Relaxed structures from a DFT study of V on Si's site at the Si core of the basal 90° Shockley partial in SiC (P63mc)

They can include metastable forms and reference structures, such as a clean host or a free molecule. Learned potentials proposed many of the starting structures, and made any amorphous part.

The defect in the dipole's cell (C448Si447V, net moment 1 μB), relaxed in r2SCAN:
896
Lattice="19.5304 -20.1947 -1.4829 17.7455 20.1947 1.5496 0 0 12.3107" pbc="T T T"
C 7.01 -2.979 -0.085
Si 5.331 -2.254 -0.103
C 19.099 -17.97 -0.028
Si 20.899 -17.346 -0.031
C 20.983 -15.452 -0.008
C 15.687 -15.422 -0.007
Si 17.462 -14.801 -0.004
Si 22.775 -14.828 -0.003
C 17.5 -12.907 0.015
C 22.814 -12.923 0.022
Si 15.737 -12.273 0.017
Si 21.041 -12.287 0.021
Si 26.389 -12.316 0.044
C 10.429 -10.414 0.025
C 15.737 -10.394 0.034
C 21.052 -10.392 0.039
C 26.398 -10.399 0.05
Si 13.963 -9.776 0.034
Si 19.272 -9.76 0.04
Si 24.618 -9.751 0.047
C 8.648 -7.951 0.005
Si 10.42 -7.356 0.038
C 31.807 -5.313 0.032
Si 6.934 -4.852 -0.033
Si 28.174 -4.584 0.034
C 33.721 -2.805 0.002
C 28.16 -2.616 0.003
Si 31.948 -2.147 -0.008
C 13.941 -7.898 0.051
C 19.25 -7.863 0.058
C 24.614 -7.834 0.06
C 29.972 -7.827 0.051
Si 15.696 -7.257 0.059
Si 21.022 -7.231 0.062
Si 26.397 -7.183 0.061
C 10.412 -5.507 0.061
C 15.644 -5.373 0.082
C 20.968 -5.339 0.08
C 26.38 -5.263 0.071
Si 12.138 -4.818 0.083
Si 17.392 -4.726 0.086
Si 22.738 -4.694 0.085
C 12.083 -2.933 0.13
C 17.278 -2.834 0.107
C 22.623 -2.8 0.11
Si 15.482 -2.218 0.12
Si 20.795 -2.186 0.107
Si 26.216 -2.093 0.092
C 15.256 -0.333 0.147
C 20.576 -0.303 0.124
Si 18.771 0.323 0.119
Si 10.319 -2.407 0.155
C 25.795 -0.272 0.162
Si 13.428 0.279 0.194
Si 24.039 0.365 0.156
C 9.896 -0.574 0.451
C 8.308 -0.558 1.1
C 4.434 -2.876 1.448
Si 7.889 -2.391 1.441
C 2.928 -0.318 1.415
C 29.457 -0.172 1.379
Si 4.757 0.292 1.366
C 4.937 2.183 1.431
Si 6.777 2.767 1.438
Si 18.242 -17.332 1.513
C 23.656 -15.472 1.532
C 18.328 -15.44 1.532
Si 14.838 -14.769 1.537
Si 20.11 -14.812 1.534
Si 7.766 -7.35 1.538
C 7.779 -5.494 1.521
C 30.976 -2.745 1.541
Si 2.711 -2.214 1.452
Si 34.662 -2.183 1.533
Si 29.169 -2.059 1.521
C 34.87 -0.29 1.501
Si 36.677 0.334 1.507
Si 31.345 0.412 1.466
C 31.57 2.287 1.517
Si 33.353 2.885 1.524
Si 28.176 3.01 1.542
C 6.82 4.675 1.493
Si 29.953 5.456 1.549
C 12.206 9.777 1.55
Si 10.429 10.437 1.542
C 15.799 12.311 1.531
C 21.099 12.283 1.534
Si 17.583 12.932 1.528
Si 22.871 12.887 1.535
Si 12.239 12.976 1.53
C 17.642 14.825 1.508
C 22.907 14.764 1.511
Si 14.093 15.488 1.507
Si 19.433 15.452 1.502
C 19.55 17.35 1.472
Si 17.806 17.996 1.475
C 14.86 -12.888 1.554
C 20.151 -12.913 1.556
C 25.488 -12.947 1.576
Si 13.094 -12.267 1.556
Si 18.383 -12.282 1.558
Si 23.712 -12.297 1.566
C 13.089 -10.402 1.57
C 18.389 -10.393 1.575
C 23.725 -10.391 1.581
Si 11.313 -9.804 1.567
Si 16.614 -9.763 1.577
Si 21.942 -9.756 1.581
Si 27.291 -9.75 1.592
C 11.302 -7.943 1.577
C 16.588 -7.873 1.595
C 21.927 -7.852 1.598
C 27.295 -7.822 1.597
Si 13.054 -7.296 1.592
Si 18.352 -7.242 1.6
Si 23.706 -7.212 1.601
Si 29.078 -7.175 1.588
C 13.019 -5.423 1.618
C 18.295 -5.354 1.62
C 23.665 -5.313 1.618
C 29.088 -5.241 1.577
Si 9.541 -4.917 1.601
Si 14.752 -4.751 1.626
Si 20.054 -4.713 1.623
Si 25.445 -4.65 1.621
Si 30.915 -4.655 1.567
C 19.936 -2.821 1.644
Si 18.127 -2.201 1.647
C 10.51 2.085 1.647
C 15.94 2.202 1.645
C 21.254 2.229 1.634
C 26.455 2.4 1.617
Si 12.305 2.769 1.645
Si 17.703 2.837 1.633
Si 22.992 2.877 1.63
C 12.238 4.672 1.602
C 17.616 4.726 1.606
C 22.925 4.76 1.603
C 28.191 4.868 1.552
Si 8.627 5.286 1.56
Si 14.022 5.331 1.6
Si 19.381 5.365 1.601
Si 24.67 5.426 1.593
C 8.636 7.218 1.554
C 13.992 7.239 1.576
C 19.34 7.258 1.58
C 24.645 7.298 1.577
C 29.958 7.325 1.564
Si 12.204 7.863 1.568
Si 17.559 7.879 1.576
Si 22.871 7.893 1.577
Si 28.182 7.923 1.566
C 17.55 9.771 1.556
C 22.857 9.766 1.561
Si 15.776 10.408 1.55
Si 21.089 10.396 1.555
Si 26.398 10.381 1.566
C 9.556 -3.087 1.665
C 14.651 -2.858 1.657
C 25.359 -2.749 1.652
Si 12.867 -2.259 1.678
Si 23.492 -2.157 1.651
C 17.922 -0.316 1.661
C 23.224 -0.279 1.693
Si 16.108 0.309 1.676
Si 21.423 0.337 1.664
C 12.578 -0.377 1.76
V 26.714 0.431 1.794
Si 10.705 0.186 1.89
Si 7.491 0.207 2.747
C 5.618 -0.36 2.877
C 19.101 -17.969 3.049
Si 20.9 -17.346 3.046
Si 6.933 -4.852 3.045
C 7.01 -2.979 2.993
Si 5.331 -2.254 2.975
C 32.214 -0.257 2.993
Si 2.07 0.321 2.962
Si 34.024 0.352 3.031
Si 28.853 0.562 3.01
C 7.684 2.105 2.967
C 2.239 2.212 2.985
Si 4.054 2.825 2.978
Si 5.93 5.331 3.034
C 14.972 14.844 3.048
C 20.287 14.808 3.045
Si 22.069 15.422 3.041
Si 16.775 15.466 3.043
C 16.889 17.365 3.019
C 20.983 -15.451 3.069
C 15.693 -15.42 3.072
Si 17.465 -14.799 3.075
Si 22.776 -14.828 3.075
C 17.501 -12.906 3.094
C 22.814 -12.922 3.1
Si 15.738 -12.272 3.096
Si 21.042 -12.287 3.099
Si 26.389 -12.316 3.122
C 10.429 -10.413 3.103
C 15.737 -10.393 3.112
C 21.052 -10.391 3.116
C 26.399 -10.399 3.127
Si 13.963 -9.776 3.113
Si 19.272 -9.759 3.118
Si 24.619 -9.75 3.124
C 8.647 -7.95 3.083
C 13.941 -7.898 3.129
C 19.25 -7.863 3.136
C 24.615 -7.833 3.138
C 29.972 -7.827 3.128
Si 10.42 -7.355 3.115
Si 15.696 -7.257 3.137
Si 21.022 -7.231 3.14
Si 26.398 -7.182 3.139
C 10.411 -5.507 3.139
C 31.809 -5.315 3.105
Si 28.182 -4.588 3.12
C 33.727 -2.808 3.076
C 28.176 -2.619 3.099
Si 31.957 -2.147 3.066
C 34.201 2.241 3.058
C 29.025 2.416 3.084
Si 9.545 2.692 3.138
Si 30.776 2.96 3.073
C 9.528 4.626 3.117
C 14.937 4.71 3.145
C 20.278 4.737 3.144
C 25.555 4.823 3.132
C 30.819 4.829 3.086
Si 11.321 5.296 3.131
Si 16.711 5.353 3.14
Si 22.034 5.381 3.139
Si 27.306 5.466 3.096
C 11.311 7.219 3.109
C 16.672 7.252 3.117
C 21.997 7.267 3.118
C 27.297 7.327 3.103
Si 9.531 7.864 3.093
Si 14.885 7.872 3.112
Si 20.221 7.883 3.115
Si 25.522 7.912 3.112
C 9.537 9.787 3.082
C 14.882 9.772 3.092
C 20.208 9.767 3.097
C 25.512 9.773 3.105
Si 13.105 10.416 3.086
Si 18.438 10.404 3.091
Si 23.738 10.386 3.097
C 13.125 12.329 3.07
C 18.457 12.3 3.07
C 23.739 12.259 3.079
Si 14.918 12.946 3.066
Si 20.233 12.918 3.068
C 15.644 -5.374 3.16
C 20.969 -5.339 3.158
C 26.384 -5.262 3.151
Si 12.138 -4.818 3.161
Si 17.392 -4.727 3.163
Si 22.739 -4.694 3.163
C 12.083 -2.933 3.208
C 17.278 -2.834 3.185
C 22.625 -2.8 3.186
Si 10.319 -2.407 3.233
Si 15.482 -2.218 3.197
Si 20.796 -2.187 3.184
Si 26.251 -2.097 3.198
C 15.256 -0.333 3.224
C 20.582 -0.304 3.2
Si 18.774 0.323 3.196
Si 24.078 0.387 3.221
C 13.246 2.171 3.196
C 18.609 2.215 3.175
C 23.874 2.266 3.174
Si 15.021 2.818 3.179
Si 20.362 2.851 3.169
Si 25.586 2.951 3.159
Si 13.428 0.279 3.272
C 25.9 -0.231 3.397
C 9.896 -0.574 3.529
C 8.308 -0.558 4.178
Si 4.757 0.292 4.444
C 4.434 -2.875 4.526
Si 7.889 -2.391 4.519
Si 2.71 -2.214 4.53
C 2.927 -0.318 4.492
C 29.684 -0.209 4.478
C 4.937 2.183 4.508
Si 6.777 2.767 4.516
C 19.551 17.35 4.549
C 18.002 19.892 4.527
Si 18.247 -17.331 4.593
C 23.656 -15.472 4.609
C 18.33 -15.44 4.61
Si 14.836 -14.772 4.614
Si 20.111 -14.812 4.612
C 14.859 -12.89 4.631
C 20.152 -12.913 4.634
Si 13.093 -12.267 4.634
Si 18.384 -12.281 4.636
Si 23.712 -12.296 4.644
C 13.089 -10.402 4.648
Si 11.313 -9.804 4.645
Si 7.766 -7.35 4.615
C 7.778 -5.494 4.598
Si 30.926 -4.664 4.646
C 31.005 -2.766 4.62
Si 34.665 -2.185 4.609
Si 29.221 -2.06 4.606
C 34.872 -0.29 4.576
Si 36.679 0.334 4.583
Si 31.442 0.388 4.55
C 31.597 2.279 4.599
Si 33.366 2.887 4.604
Si 28.17 3.036 4.628
C 6.82 4.675 4.571
C 28.182 4.881 4.632
Si 8.627 5.286 4.637
Si 29.952 5.459 4.628
C 8.636 7.218 4.631
C 29.956 7.327 4.642
Si 12.204 7.863 4.646
Si 28.18 7.924 4.644
C 12.206 9.777 4.627
C 17.55 9.771 4.633
C 22.857 9.766 4.639
Si 10.429 10.436 4.62
Si 15.776 10.408 4.628
Si 21.089 10.396 4.632
Si 26.397 10.381 4.643
C 15.799 12.31 4.608
C 21.099 12.283 4.611
Si 17.583 12.932 4.605
Si 22.871 12.887 4.612
Si 12.24 12.975 4.605
C 17.642 14.825 4.585
C 22.907 14.764 4.589
Si 14.095 15.487 4.584
Si 19.433 15.452 4.579
Si 17.807 17.996 4.551
C 25.488 -12.947 4.653
C 18.389 -10.393 4.653
C 23.725 -10.391 4.659
Si 16.614 -9.762 4.655
Si 21.942 -9.755 4.659
Si 27.291 -9.75 4.67
C 11.302 -7.943 4.655
C 16.588 -7.873 4.673
C 21.928 -7.852 4.676
C 27.296 -7.822 4.675
Si 13.054 -7.296 4.67
Si 18.352 -7.242 4.678
Si 23.706 -7.212 4.679
Si 29.08 -7.176 4.668
C 13.019 -5.422 4.696
C 18.295 -5.354 4.698
C 23.666 -5.313 4.696
C 29.095 -5.242 4.658
Si 9.541 -4.917 4.679
Si 14.752 -4.751 4.704
Si 20.054 -4.714 4.701
Si 25.447 -4.651 4.7
C 9.556 -3.087 4.743
C 14.651 -2.858 4.734
C 19.935 -2.821 4.72
C 25.357 -2.751 4.731
Si 18.127 -2.201 4.724
Si 23.496 -2.157 4.726
C 17.922 -0.316 4.736
Si 21.435 0.339 4.735
C 10.51 2.085 4.725
C 15.94 2.202 4.722
C 21.256 2.229 4.711
C 26.439 2.392 4.715
Si 12.305 2.769 4.722
Si 17.704 2.837 4.71
Si 22.994 2.877 4.71
C 12.238 4.672 4.679
C 17.616 4.726 4.683
C 22.925 4.761 4.681
Si 14.022 5.331 4.678
Si 19.381 5.365 4.678
Si 24.67 5.428 4.668
C 13.992 7.239 4.654
C 19.34 7.258 4.657
C 24.645 7.299 4.653
Si 17.559 7.879 4.653
Si 22.871 7.893 4.654
Si 12.867 -2.259 4.756
C 12.577 -0.377 4.838
C 23.252 -0.276 4.758
Si 16.108 0.309 4.753
Si 26.668 0.546 4.937
Si 10.705 0.186 4.968
Si 7.49 0.207 5.825
Si 28.853 0.551 5.942
C 5.617 -0.36 5.955
Si 2.069 0.321 6.04
C 7.684 2.105 6.045
C 19.104 -17.969 6.129
Si 20.901 -17.345 6.125
C 20.984 -15.451 6.147
C 15.691 -15.422 6.149
Si 6.933 -4.852 6.123
C 7.009 -2.979 6.071
Si 5.331 -2.254 6.052
Si 31.973 -2.151 6.147
C 32.258 -0.265 6.092
Si 34.045 0.35 6.121
C 2.239 2.213 6.063
C 34.211 2.241 6.14
C 29.018 2.402 6.143
Si 4.054 2.825 6.056
Si 30.774 2.95 6.142
Si 5.93 5.331 6.111
C 13.125 12.329 6.147
C 18.456 12.3 6.148
Si 14.919 12.945 6.144
Si 20.233 12.918 6.146
C 14.973 14.842 6.125
C 20.287 14.808 6.123
Si 22.068 15.422 6.119
Si 16.776 15.466 6.12
C 16.891 17.364 6.096
Si 17.464 -14.8 6.152
Si 22.776 -14.828 6.152
C 17.5 -12.906 6.171
C 22.815 -12.922 6.177
Si 15.737 -12.273 6.173
Si 21.042 -12.287 6.177
Si 26.389 -12.316 6.2
C 10.429 -10.412 6.181
C 15.737 -10.394 6.19
C 21.052 -10.391 6.194
C 26.399 -10.399 6.205
Si 13.963 -9.776 6.19
Si 19.272 -9.759 6.196
Si 24.619 -9.75 6.202
C 8.647 -7.95 6.16
C 13.941 -7.898 6.207
C 19.25 -7.863 6.213
C 24.615 -7.833 6.215
C 29.973 -7.828 6.207
Si 10.42 -7.355 6.193
Si 15.696 -7.257 6.215
Si 21.022 -7.231 6.217
Si 26.399 -7.181 6.217
C 10.411 -5.507 6.217
C 15.644 -5.374 6.238
C 20.969 -5.339 6.235
C 26.385 -5.26 6.229
C 31.813 -5.32 6.187
Si 12.138 -4.818 6.239
Si 17.392 -4.727 6.241
Si 22.738 -4.693 6.239
Si 28.18 -4.579 6.194
C 33.738 -2.814 6.156
C 28.174 -2.605 6.167
Si 9.545 2.692 6.215
Si 20.361 2.851 6.245
Si 25.574 2.972 6.245
C 9.528 4.626 6.195
C 14.937 4.71 6.222
C 20.278 4.737 6.221
C 25.548 4.834 6.212
C 30.817 4.822 6.161
Si 11.321 5.296 6.209
Si 16.711 5.353 6.217
Si 22.033 5.382 6.216
Si 27.301 5.473 6.176
C 11.311 7.219 6.186
C 16.672 7.252 6.195
C 21.997 7.268 6.196
C 27.295 7.332 6.182
Si 9.531 7.864 6.171
Si 14.885 7.872 6.19
Si 20.221 7.883 6.193
Si 25.52 7.914 6.19
C 9.537 9.787 6.16
C 14.882 9.772 6.17
C 20.207 9.768 6.174
C 25.511 9.775 6.183
Si 13.105 10.416 6.164
Si 18.438 10.404 6.169
Si 23.737 10.386 6.175
C 23.738 12.26 6.156
C 12.083 -2.933 6.285
C 17.277 -2.834 6.262
C 22.624 -2.798 6.26
Si 10.319 -2.407 6.311
Si 15.482 -2.218 6.274
Si 20.796 -2.187 6.259
Si 26.229 -2.072 6.275
C 15.256 -0.333 6.301
C 20.586 -0.303 6.271
Si 13.428 0.279 6.349
Si 18.775 0.323 6.27
Si 24.064 0.37 6.323
C 13.246 2.171 6.273
C 18.608 2.215 6.251
C 23.872 2.261 6.255
Si 15.021 2.818 6.256
C 25.86 -0.216 6.429
C 9.896 -0.573 6.607
C 8.308 -0.558 7.255
C 29.632 -0.195 7.506
Si 4.756 0.292 7.522
C 4.434 -2.875 7.604
Si 7.889 -2.391 7.596
Si 2.71 -2.214 7.608
C 2.926 -0.318 7.571
Si 31.418 0.387 7.61
C 4.936 2.183 7.586
Si 6.777 2.767 7.593
C 6.82 4.675 7.649
C 19.551 17.35 7.627
Si 17.807 17.996 7.63
C 18.001 19.892 7.606
Si 18.244 -17.332 7.67
C 23.656 -15.472 7.687
C 18.328 -15.441 7.687
Si 14.833 -14.774 7.69
Si 20.11 -14.812 7.69
C 14.858 -12.892 7.709
C 20.151 -12.913 7.711
C 25.488 -12.947 7.731
Si 13.092 -12.269 7.711
Si 18.383 -12.282 7.713
Si 23.712 -12.296 7.722
C 13.088 -10.403 7.725
C 18.389 -10.393 7.731
C 23.725 -10.391 7.737
Si 11.313 -9.805 7.723
Si 16.614 -9.763 7.732
Si 21.942 -9.756 7.737
Si 27.291 -9.75 7.747
C 11.302 -7.943 7.733
Si 7.766 -7.35 7.693
Si 13.054 -7.296 7.748
Si 29.079 -7.174 7.744
C 7.778 -5.494 7.676
C 29.093 -5.239 7.733
Si 30.924 -4.662 7.723
C 31 -2.761 7.695
Si 34.669 -2.185 7.69
Si 29.21 -2.052 7.671
C 34.881 -0.291 7.665
Si 36.683 0.334 7.667
C 31.591 2.277 7.671
Si 33.363 2.884 7.679
Si 28.168 3.026 7.693
C 28.18 4.874 7.704
Si 8.627 5.286 7.715
Si 24.664 5.433 7.747
Si 29.949 5.455 7.703
C 8.636 7.218 7.709
C 13.993 7.239 7.732
C 19.34 7.258 7.735
C 24.643 7.303 7.732
C 29.955 7.324 7.719
Si 12.205 7.863 7.723
Si 17.559 7.879 7.731
Si 22.869 7.895 7.732
Si 28.18 7.925 7.722
C 12.207 9.777 7.705
C 17.55 9.771 7.711
C 22.856 9.767 7.716
Si 10.43 10.436 7.698
Si 15.776 10.407 7.705
Si 21.088 10.397 7.71
Si 26.397 10.382 7.721
C 15.799 12.31 7.686
C 21.098 12.284 7.689
Si 17.583 12.932 7.683
Si 22.87 12.887 7.69
Si 12.242 12.972 7.685
C 17.642 14.825 7.663
C 22.907 14.764 7.667
Si 14.099 15.484 7.663
Si 19.433 15.452 7.657
C 16.588 -7.873 7.751
C 21.927 -7.852 7.753
C 27.296 -7.823 7.752
Si 18.352 -7.242 7.755
Si 23.706 -7.211 7.757
C 13.019 -5.422 7.773
C 18.295 -5.354 7.775
C 23.664 -5.312 7.773
Si 9.541 -4.917 7.757
Si 14.752 -4.751 7.781
Si 20.054 -4.713 7.778
Si 25.445 -4.649 7.775
C 9.556 -3.087 7.821
C 14.652 -2.858 7.812
C 19.935 -2.82 7.796
C 25.35 -2.751 7.802
Si 12.867 -2.259 7.834
Si 18.127 -2.201 7.801
Si 23.486 -2.157 7.804
C 17.922 -0.316 7.812
C 23.217 -0.28 7.842
Si 16.108 0.309 7.829
Si 21.419 0.338 7.816
C 10.51 2.085 7.802
C 15.94 2.202 7.799
C 21.25 2.229 7.789
C 26.433 2.393 7.786
Si 12.305 2.769 7.8
Si 17.703 2.837 7.787
Si 22.988 2.877 7.787
C 12.238 4.672 7.757
C 17.616 4.726 7.761
C 22.922 4.761 7.758
Si 14.022 5.331 7.755
Si 19.381 5.365 7.756
C 12.578 -0.377 7.916
Si 10.705 0.186 8.046
Si 26.624 0.547 8.008
Si 7.491 0.207 8.903
C 5.617 -0.36 9.032
Si 28.822 0.551 8.992
C 7.009 -2.979 9.148
Si 5.331 -2.254 9.13
Si 2.069 0.321 9.121
C 7.684 2.105 9.123
C 2.239 2.212 9.142
Si 4.054 2.825 9.134
C 19.099 -17.97 9.207
Si 20.898 -17.346 9.203
C 20.982 -15.452 9.225
C 15.689 -15.423 9.226
Si 17.462 -14.801 9.229
Si 22.775 -14.828 9.23
C 17.499 -12.907 9.248
C 8.647 -7.951 9.238
Si 6.933 -4.852 9.2
C 33.732 -2.811 9.234
C 28.165 -2.604 9.239
Si 31.963 -2.151 9.223
C 32.23 -0.262 9.166
Si 34.03 0.351 9.197
C 34.205 2.24 9.216
C 29.009 2.397 9.211
Si 30.767 2.946 9.213
C 30.813 4.819 9.236
Si 5.93 5.331 9.189
Si 9.531 7.863 9.249
C 9.537 9.786 9.237
C 14.882 9.772 9.248
Si 13.105 10.415 9.242
Si 18.438 10.404 9.247
C 13.126 12.327 9.226
C 18.456 12.3 9.226
C 23.738 12.26 9.234
Si 14.919 12.944 9.223
Si 20.233 12.919 9.224
C 14.974 14.84 9.205
C 20.287 14.808 9.201
Si 22.068 15.422 9.197
Si 16.777 15.465 9.199
C 16.894 17.363 9.175
C 22.814 -12.923 9.255
Si 15.737 -12.274 9.25
Si 21.041 -12.287 9.254
Si 26.389 -12.316 9.277
C 10.429 -10.414 9.259
C 15.736 -10.394 9.267
C 21.052 -10.392 9.272
C 26.399 -10.399 9.282
Si 13.963 -9.776 9.268
Si 19.272 -9.76 9.273
Si 24.619 -9.75 9.279
C 13.941 -7.898 9.284
C 19.25 -7.863 9.291
C 24.615 -7.834 9.293
C 29.972 -7.828 9.284
Si 10.42 -7.356 9.271
Si 15.696 -7.257 9.292
Si 21.021 -7.231 9.295
Si 26.399 -7.183 9.293
C 10.411 -5.507 9.294
C 15.645 -5.373 9.315
C 20.967 -5.34 9.313
C 26.383 -5.264 9.303
C 31.811 -5.318 9.264
Si 12.138 -4.818 9.316
Si 17.392 -4.726 9.318
Si 22.736 -4.695 9.317
Si 28.176 -4.579 9.269
C 17.278 -2.834 9.34
C 22.618 -2.801 9.339
Si 20.792 -2.187 9.338
Si 26.216 -2.078 9.343
Si 18.769 0.323 9.349
C 18.606 2.215 9.33
C 23.864 2.26 9.33
Si 9.545 2.692 9.293
Si 15.021 2.818 9.334
Si 20.358 2.851 9.324
Si 25.566 2.974 9.318
C 9.528 4.626 9.272
C 14.937 4.71 9.3
C 20.277 4.738 9.299
C 25.545 4.835 9.286
Si 11.321 5.296 9.286
Si 16.711 5.353 9.295
Si 22.032 5.382 9.294
Si 27.3 5.47 9.251
C 11.311 7.219 9.264
C 16.672 7.252 9.273
C 21.997 7.268 9.274
C 27.295 7.33 9.259
Si 14.886 7.872 9.268
Si 20.22 7.883 9.271
Si 25.52 7.914 9.268
C 20.207 9.768 9.252
C 25.511 9.775 9.261
Si 23.737 10.386 9.253
C 12.083 -2.933 9.363
Si 10.319 -2.407 9.388
Si 15.482 -2.218 9.352
C 15.257 -0.333 9.379
C 20.572 -0.303 9.351
Si 13.429 0.279 9.427
Si 24.035 0.368 9.396
C 13.246 2.171 9.351
C 25.822 -0.224 9.474
C 9.896 -0.574 9.684
C 8.308 -0.558 10.333
C 2.928 -0.318 10.649
C 29.598 -0.197 10.578
Si 4.757 0.292 10.6
Si 18.239 -17.333 10.748
C 4.435 -2.875 10.682
Si 7.889 -2.391 10.674
Si 2.711 -2.214 10.686
Si 29.197 -2.057 10.746
C 34.861 -0.289 10.745
Si 36.673 0.334 10.746
Si 31.391 0.39 10.686
C 4.937 2.183 10.664
C 31.583 2.277 10.746
Si 6.777 2.767 10.671
C 6.82 4.675 10.726
C 17.642 14.825 10.742
C 22.907 14.764 10.744
Si 14.097 15.485 10.74
Si 19.433 15.452 10.735
C 19.551 17.35 10.706
Si 17.807 17.996 10.709
C 18.001 19.892 10.689
C 23.656 -15.472 10.765
C 18.326 -15.441 10.765
Si 14.833 -14.773 10.767
Si 20.109 -14.813 10.767
C 14.858 -12.891 10.786
C 20.151 -12.914 10.789
C 25.488 -12.947 10.809
Si 13.093 -12.269 10.788
Si 18.383 -12.282 10.791
Si 23.712 -12.297 10.799
C 13.089 -10.403 10.802
C 18.388 -10.393 10.808
C 23.724 -10.391 10.814
Si 11.313 -9.805 10.8
Si 16.614 -9.763 10.81
Si 21.941 -9.756 10.814
Si 27.291 -9.75 10.825
C 11.302 -7.943 10.81
C 16.588 -7.873 10.828
C 21.926 -7.853 10.831
C 27.295 -7.823 10.83
Si 7.766 -7.35 10.771
Si 13.054 -7.296 10.825
Si 18.352 -7.242 10.833
Si 23.704 -7.214 10.834
Si 29.078 -7.174 10.821
C 7.778 -5.494 10.754
C 29.09 -5.241 10.809
Si 9.541 -4.917 10.834
Si 25.441 -4.658 10.847
Si 30.92 -4.661 10.799
C 30.99 -2.759 10.771
Si 34.66 -2.184 10.768
Si 33.357 2.883 10.755
Si 28.161 3.025 10.764
C 12.238 4.672 10.835
C 17.616 4.726 10.839
C 22.923 4.761 10.836
C 28.178 4.872 10.78
Si 8.627 5.286 10.793
Si 14.022 5.331 10.833
Si 19.381 5.365 10.834
Si 24.666 5.431 10.826
Si 29.948 5.454 10.779
C 8.636 7.218 10.787
C 13.992 7.239 10.809
C 19.34 7.258 10.813
C 24.644 7.302 10.81
C 29.955 7.323 10.796
Si 12.205 7.863 10.801
Si 17.559 7.879 10.809
Si 22.87 7.894 10.81
Si 28.18 7.923 10.8
C 12.207 9.777 10.783
C 17.55 9.771 10.789
C 22.856 9.767 10.794
Si 10.429 10.436 10.776
Si 15.776 10.407 10.784
Si 21.089 10.397 10.788
Si 26.397 10.381 10.799
C 15.799 12.31 10.765
C 21.099 12.284 10.767
Si 17.583 12.932 10.762
Si 22.871 12.887 10.768
Si 12.241 12.973 10.763
C 13.019 -5.423 10.851
C 18.295 -5.354 10.853
C 23.661 -5.317 10.85
Si 14.752 -4.751 10.859
Si 20.054 -4.713 10.856
C 9.556 -3.087 10.898
C 14.652 -2.858 10.889
C 19.935 -2.82 10.876
C 25.342 -2.768 10.87
Si 12.868 -2.259 10.911
Si 18.127 -2.2 10.88
Si 23.483 -2.158 10.881
C 17.921 -0.315 10.892
C 23.201 -0.281 10.919
Si 16.108 0.309 10.909
Si 21.411 0.338 10.894
C 10.511 2.085 10.88
C 15.939 2.202 10.878
C 21.249 2.229 10.867
C 26.424 2.391 10.853
Si 12.305 2.769 10.878
Si 17.703 2.837 10.866
Si 22.988 2.876 10.865
C 12.578 -0.377 10.993
Si 26.585 0.537 11.048
Si 10.705 0.186 11.123
Si 7.491 0.207 11.98
C 5.618 -0.36 12.11
Si 28.781 0.567 12.055
Si 2.069 0.321 12.196
C 7.685 2.104 12.2
C 2.239 2.212 12.219
Si 4.054 2.825 12.211
C 32.186 -0.255 12.256
Si 34.01 0.352 12.28
C 34.196 2.241 12.295
C 29.008 2.401 12.281
Si 30.763 2.952 12.286
C 9.528 4.626 12.35
C 30.813 4.822 12.313
Si 5.93 5.331 12.267
Si 27.305 5.463 12.333
C 11.311 7.219 12.342
C 27.297 7.326 12.338
Si 9.531 7.864 12.326
Si 14.885 7.872 12.345
Si 20.221 7.883 12.349
Si 25.521 7.911 12.346
C 9.537 9.787 12.315
C 14.882 9.773 12.326
C 20.207 9.767 12.33
C 25.512 9.773 12.339
Si 13.104 10.416 12.32
Si 18.438 10.404 12.324
Si 23.738 10.385 12.331
C 13.125 12.329 12.305
C 18.457 12.3 12.304
C 23.739 12.259 12.312
Si 14.918 12.945 12.301
Si 20.233 12.918 12.302
C 14.972 14.843 12.283
C 20.287 14.808 12.279
Si 22.069 15.422 12.275
Si 16.775 15.466 12.277
C 16.888 17.365 12.254
C 13.246 2.171 12.429
C 18.607 2.215 12.408
C 23.869 2.258 12.407
Si 9.545 2.692 12.371
Si 15.021 2.818 12.412
Si 20.359 2.851 12.403
Si 25.576 2.965 12.398
C 14.937 4.71 12.378
C 20.278 4.737 12.378
C 25.549 4.831 12.364
Si 11.321 5.296 12.364
Si 16.711 5.353 12.373
Si 22.033 5.381 12.372
C 16.672 7.252 12.351
C 21.997 7.267 12.352
C 18.001 19.892 13.762
